First-principles data

Compound; System; Method; Remark; 2D elastic stiffness constant C11 of the monolayer [N/m]; 2D elastic stiffness constant C12 of the monolayer [N/m]
a parallel bilayer of MoSi2N4 sliding from AbBcBbA BcCaCcB to AbBcBbA CaAbAaC stacking; at +4% biaxial strain, sites lettered from the bottom, anions in capitals; DFT-LDA; not checked against measurements; 434.7; 99.7